Q: What does DFT (r2SCAN) give for BCaMg<sub>2</sub>N<sub>3</sub> (P6<sub>3</sub>/mmc, No. 194) (biaxial ε<sub>∥</sub> = -1%, (0001) plane)?
A: The volume is 14.1 Å3/atom.